DFT results

crystal, symmetry, system, functional, result
Co4Ni, "Immm, no. 71", ε_biax = -2% in the (100) plane, DFT (PBEsol), longest distance from Ni to its first shell of neighbours 2.472 Å; strain normal to the (100) plane 1.483 %
Ni2In, Cmcm, +1.5% uniaxial strain along [100], r2SCAN meta-GGA, longest distance from Ni to its first shell of neighbours 2.854 Å; mean transverse strain -0.639 %
Ni3AgSn2Sb, "Cm, no. 8", ε_biax = -3% in the (100) plane, r2SCAN meta-GGA, longest distance from Ni to its first shell of neighbours 2.918 Å; strain normal to the (100) plane 4.274 %
Fe4Co2PtNi3, "Amm2, no. 38", -, r2SCAN meta-GGA, longest distance from Ni to its first shell of neighbours 2.616 Å